Simulation summary

r²SCAN+D4 gives 3R-MoSe2 (R3m) a calculated direct gap E_g^dir of 1.54 eV. Experimentally, MoSe2 (P63/mmc) has a smallest direct gap of 1.42 eV (bulk).
r2SCAN gives BAs (boron monoarsenide) (#186) a crystal density of 5.21 g/cm^3, a formation energy ΔE_cp relative to the most competing phases of 22 meV/atom and an E_coh of 4.63 eV atom⁻¹. In experiments on BAs (zincblende, F-43m), the density is 5.22 g/cm³ (300 K).
r²SCAN+U predicts that FeClF₂ (#123) has a current spin polarization along the optimal direction of 0.0 %, a maximum altermagnetic spin splitting of 0.00 eV and an avg. altermagnetic splitting ΔE_avg of 0.000 eV.
r²SCAN+U predicts that Cs2FeBr6 (Fm-3m) has a crystal density of 4.33 g/cm^3, a formation energy ΔE_cp relative to the most competing phases of 69 meV/atom and a DOS at the Fermi level of 0.86 per eV per atom.
HSE06 predicts that ZrTeI₂ (#12) has an enthalpy of formation of -1.06 eV atom⁻¹.
r2SCAN gives ZnBe₄O₅ (#4) (gap: HSE06, wavelength: 589, thickness: 500) a calculated Kane energy E_P of the lowest direct interband transition of 2.67 eV.
r²SCAN+U gives NiMn₂TiO₆ (#146) a max. atomic moment of 4.09 μ_B, a saturation magnetisation μ_0M_s of 0.46 T and an energy by which FM order is favored over the best competing order of -21 meV per magnetic atom.
r²SCANh gives Hf₇Sn₃O₂₀ (#7) a calculated band-gap energy of 3.42 eV.
PBE predicts that Cs₂TeO₄ (caesium tellurate) (#164) has a V/N of 26.0 Å³/atom.
r²SCAN+rVV10 gives VNS₄ (#2) a magnetization M of 0.00 Bohr magnetons per atom.
r²SCAN+U predicts that Ni₈O₉ (#162) (remark: the magnetic order is undecided) has a max. atomic moment of 1.65 μ_B, a saturation magnetisation μ_0M_s of 0.44 T, a magnitude of the spin polarization at the Fermi level of 100 % and an energy by which FM order is favored over the best competing order of -8.2 meV per magnetic atom.
r2SCAN predicts that Zr₄Ta₂C₅ (#12) has a V/N of 13.4 Å³/atom.